Simulation summary

According to LDA, Nb2MoRu4Cu (P4/mmm) has a DOS near EF (about ±0.2 eV) of 0.625 states/eV per atom.
According to GW (G0W0 from r2SCAN), 15R-SZn (+1.2% uniaxial strain along [11-20]) has a calculated smallest valence-to-conduction band gap at the same k-point of 3.542 eV. Measurements on unstrained SZn (zincblende, F-43m) find a band gap of 3.66 eV (300 K, direct).
According to PET-OMAD-S (machine-learned potential), AuNSr₃ (Pm-3m) has a volume per atom of 27 Å3/atom.
According to PET-OMat-S (machine-learned potential), BGaNSb (Pmc2₁) has an enthalpy of formation of 0.0 eV atom⁻¹.
At the HSE06 level, AlCo₄Ga₅Ir₂ (I4/mmm) (remark: doubtful) shows an enthalpy of formation of -0.4 eV atom⁻¹.
According to OFR2, GeNbSc (P4/nmm) has an enthalpy of formation of -0.7 eV atom⁻¹.
At the SCAN level, AlCuIrNi (F-43m) shows a DOS near EF (about ±0.2 eV) of 0.434 states/eV per atom and a Fermi velocity averaged over the Fermi surface of 4.739 10⁵ m/s.
According to PBEsol, CuPdSc (Cmcm) (remark: without LO-TO splitting) has a highest-frequency Γ mode without LO–TO splitting of 246 cm^-1.